First-principles data

formula & symmetry & functional & E$_{form}$ [eV atom⁻¹] \\
\hline
yttrium magnesium ruthenium chloride Y$_2$MgRuCl & #129 & r2SCAN+rVV10 & -0.86 \\
indium tantalum selenide InTaSe$_2$ & #187 & DFT (r2SCAN) & -0.71 \\
LiAlSi & P-6m2 & DFT (r2SCAN) & -0.02 \\
calcium lead antimonide Ca$_2$PbSb$_2$ & #164 & DFT (r2SCAN) & -0.78 \\
SrHg3Ge & I4mm & DFT (r2SCAN) & -0.32 \\
rubidium gallium fluoride Rb$_2$GaF$_7$ & #123 & hybrid DFT (HSE06) & -2.25 \\
calcium dysprosium sulfide CaDyS$_2$ & #227 & DFT (PBEsol) & -2.16 \\
lithium tin antimonide Li$_2$SnSb & #225 & DFT (r2SCAN) & -0.34 \\